DFT results

formula & system & theory & reactant Ir-O distance to the leaving group [angstrom] & total Mayer-Wiberg bond order to the leaving ligand & Σq_Bader over the atoms of the leaving ligand, reactant state [e] & electronic bond dissociation energy without fragment relaxation [kJ mol⁻¹] \\
\hline
gas-phase reaction Ir(hfac)(cod) → Ir(cod) + hfac & cod: 1,5-cyclooctadiene, hfac: hexafluoroacetylacetonato & PBE0-D3(BJ) & 2.050 & 0.70 & -0.69 & 583 \\
gas-phase reaction Ir(hfac)(CO)2 → Ir(CO)2 + hfac & hfac: hexafluoroacetylacetonato & PBE0-D3(BJ) & 2.032 & 0.65 & -0.66 & 586 \\